DFT results

At the MVS level, Au$_2$PRbSe$_4$ (I222) (+1.5% (001) biaxial strain) shows a computed smallest direct gap of 1.686 eV. At the SCAN+rVV10 level, Cd7Se3Te4 (R3m) shows a computed smallest direct gap of 0.414 eV. At the HSE06 level, Ga$_4$N$_3$P (Cm) shows a computed smallest direct gap of 0.515 eV. According to SCAN+rVV10, CaO$_6$SeZr (P312) (-0.8% (11$\bar{2}$0) biaxial strain) has a computed smallest direct gap of 2.748 eV. At the r2SCAN+D3(BJ)+SOC level, stannite Cu$_2$GeHgS$_4$ (I$\bar{4}$2m) (-1% axial strain in the [100] direction) shows a computed smallest direct gap of 0.377 eV. In the lab, unstrained Cu2GeHgS4 (high-temperature orthorhombic, Pmn21) shows a band gap of 1.6 eV. At the r2SCAN+rVV10 level, HgO$_8$S$_2$Sr (R$\bar{3}$) shows a computed smallest direct gap of 3.765 eV. At the HSE06+D3 level, C$_2$H$_8$ClN$_5$O (P$\bar{1}$) (pressurized to 6 GPa) shows a computed smallest direct gap of 5.691 eV. At the PBEsol level, NaLi2Rh3Se6 (R-3) shows a computed smallest direct gap of 0.672 eV. At the rVV10 level, CdPb$_3$SSe$_3$ (Imm2) shows a computed smallest direct gap of 1.044 eV. At the HSE06+D3 level, C$_{10}$H$_{34}$N$_4$Rb$_2$O$_{22}$P$_4$ (P$\bar{1}$) shows a computed smallest direct gap of 5.715 eV and a hole mass (harmonic mean over directions) of 6.640 m_e. According to PBE0, BCuHgS$_4$Zn (I$\bar{4}$) (in the unit cell of CuZnHgBSe$_4$) has a computed smallest direct gap of 2.024 eV. According to HSEsol, Ga$_2$O$_7$Si$_2$ (C2/m) has a computed smallest direct gap of 5.577 eV and a hole mass (harmonic mean over directions) of 1.492 m_e.